First-principles data

crystal  space group  case  theory  remark  result
InO$_6$Sr$_2$Ta  C2/m, monoclinic  (11$\bar{1}$)-oriented surface, top layer Sr$_{0.5}$O$_{0.5}$ (out of Sr$_2$O$_2$), then O, from the bulk band edges  HSE  -  VBM depth below vacuum 6.04 eV
tetragonal Si$_3$V$_5$  -  dilute solid solution of iron  r²SCAN  it replaces V; with a chemical potential of -0.82 eV for the replaced atom  heat of solution ΔH$_{sol}$ from the pure element -0.11 eV
AsPdSr  P6$_3$/mmc, hexagonal  (10$\bar{1}$2)-oriented surface, top layer PdAs, then 2 Sr  r²SCAN  -  work function 3.81 eV
Sr$_2$V$_{0.25}$Cr$_{0.75}$O$_4$  I4/mmm, tetragonal  substitutionally disordered alloy  r²SCAN+U  -  formation energy per atom -2.88 eV/atom
Cd$_2$MgO$_4$Zn  Imma, orthorhombic  Li substituting for Zn ($\mathrm{Li_{Zn}}$)  DD-RSH-CAM  further charges may be stable  (1+/1−) CTL above the VBM 0.73 eV; (1+/1−) CTL below the CBM 2.17 eV
In$_{0.208}$Al$_{1.792}$O$_3$  R$\bar{3}$c, rhombohedral  substitutionally disordered alloy  r²SCAN  -  E$_{mix}$ 49.2 meV/atom; regular solution parameter Ω 1.317 eV per shared site; density 4.47 g/cm³; deviation from Vegard's law, (V − V$_{Vegard}$)/V$_{Vegard}$ 0.5 %
La$_5$O$_{13}$Si$_3$  P6$_3$/m, hexagonal  (10$\bar{1}$1)-oriented surface, top layer half a plane of O, then La, O, half a plane of O and LaSiO  r²SCAN  -  shift of the outer O atoms toward the vacuum, relative to the slab midplane -0.17 Å
β-N$_4$Si$_3$  -  vacancy–Mg complex ($\mathrm{V_{N}}$–$\mathrm{Mg_{Si}}$)  HSE  -  metastable (1+/0) CTL above the VBM 1.66 eV; metastable (1+/0) CTL below the CBM 4.12 eV; metastable (0/1−) CTL above the VBM 0.96 eV; metastable (0/1−) CTL below the CBM 4.82 eV
Cs$_2$P$_3$  Fmmm, orthorhombic  (110)-oriented surface, top layer Cs, then 2 P, from the bulk band edges  r²SCAN+rVV10  -  electron affinity 1.70 eV
CNdRh$_3$  Pm$\bar{3}$m, cubic  (110)-oriented surface, top layer half a plane of Rh, then NdRhC  r²SCAN  -  work function 3.59 eV
ordered Hf$_{0.5}$Zr$_{0.5}$O$_2$  P2$_1$, monoclinic  Y substituting for Zr ($\mathrm{Y_{Zr}}$), in the growth regime where the defect forms most readily  r²SCAN with HSE06 band edges  -  defect formation energy at the valence band maximum (q = +1) 1.28 eV; defect formation energy at the valence band maximum (q = 0) 1.77 eV; defect formation energy at the valence band maximum (q = -1) 2.53 eV
AuAlSe2  Ibam  (010) surface, ending in Se over AuAl, from the bulk band edges  HSE  -  electron affinity 3.21 eV
(H3O)LiSO4  Pna21  interstitial O  HSE  -  (1−/2−) CTL above the VBM 4.54 eV; (1−/2−) CTL below the CBM 3.15 eV
GaYZn  P6$_3$/mmc, hexagonal  (0001)-oriented surface, top layer ZnGa, then Y and, on the other side, top layer Y, then ZnGa  r²SCAN  -  γ$_{avg}$ 1.40 J/m2; mean tensile surface stress averaged over in-plane directions 0.3 N/m
La$_3$NOS$_2$  C2/m, monoclinic  excess electron self-trapped as a small polaron  r²SCAN  no self-trapped carrier was found  self-trapping energy 0.00 eV
CaAl2Si2-type As$_2$BaMg$_2$  P$\bar{3}$m1, trigonal  antisite Mg on the Ba sublattice ($\mathrm{Mg_{Ba}}$), in the growth regime where the defect forms most readily  r²SCAN+rVV10 with HSE06 band edges  -  ΔH$_f$ (E$_F$ = E$_{VBM}$ + E$_g$/2) 0.77 eV
F$_2$MnNiO$_2$  P2/c, monoclinic  (100)-oriented surface, top layer half a plane of F, then half a plane of Ni, half a plane of F and O  r²SCAN+U  -  calculated surface gap 1.92 eV
BrIPb  Pnma, orthorhombic  Bi substituting for Pb ($\mathrm{Bi_{Pb}}$)  r²SCAN+rVV10 with HSE06 band edges  further charges may be stable  PL FWHM (300 K, hole capture, initial charge -1) 0.52 eV
In2O3  Pbcn  Mg on In's site  r²SCAN with HSE06 band edges  -  (1+/1−) CTL above the VBM 1.10 eV; (1+/1−) CTL below the CBM 1.38 eV
LaO$_4$Sr  Cm, monoclinic  -  r²SCAN  -  d$_{NN}$(O–O) 1.34 Å; minimum lanthanum–oxygen bond distance d$_{min}$ 2.25 Å; minimum strontium–oxygen bond distance d$_{min}$ 2.43 Å
Cs$_3$O$_8$P$_2$Y  P2$_1$, monoclinic  Zr substituting for Y ($\mathrm{Zr_{Y}}$), 2a site at (0.16, 0.15, 0.66)  r²SCAN with HSE06 band edges  -  PL FWHM (300 K, hole capture, initial charge 0) 0.83 eV
Pb4ZrTi3O12  I4mm  interstitial H  r²SCAN with HSE06 band edges  -  (1+/1−) CTL above the VBM 2.87 eV; (1+/1−) CTL below the CBM 0.46 eV
Mg$_2$S$_4$SeZn$_3$  I$\bar{4}$m2, tetragonal  Li substituting for Mg ($\mathrm{Li_{Mg}}$), in the growth regime where the defect forms most readily  r²SCAN with HSE06 band edges  further charges may be stable  ΔH$_f$ (E$_F$ = E$_{VBM}$ + E$_g$/2) 0.03 eV
Ga$_7$La$_2$Pd  P4mm, tetragonal  (001)-oriented surface, top layer La, then Ga  r²SCAN  -  work function 2.56 eV